According to r²SCAN, the arsenic dopant replacing silicon at site 1 of atomic plane 4 (coordinated by 4 Si) at the interface between silicon and amorphous Ti0.33Si0.67, sample 3 has a volume increase due to the dopant of 1.16 Å^3, a residual ΔE after dopant removal of 0.00059 eV and an unsigned residual change in volume following dopant removal of 0.15 Å^3.